Simulation summary

## (001)-oriented polar orthorhombic HfO2 (space group Pca2_1) between short-circuited (110)-oriented tungsten electrodes, 8 cation planes thick, bcc W strained to fit the film, abrupt single-domain model, polarization counted from cubic fluorite, with 1/2 N added for each outermost cation at its top interface, polarized away from the top interface, at the interface that the polarization points toward
r2SCAN+rVV10 results
remark: not checked against measurements
areal density of contacts from the film's O to the electrode's W: 8.9 per nm²
shortest length of contacts from the film's O to the electrode's W: 2.02 Å
mean length of contacts from the film's O to the electrode's W: 2.10 Å
areal density of contacts from the film's Hf to the electrode's W: 30.6 per nm²
shortest length of contacts from the film's Hf to the electrode's W: 2.82 Å
mean length of contacts from the film's Hf to the electrode's W: 3.27 Å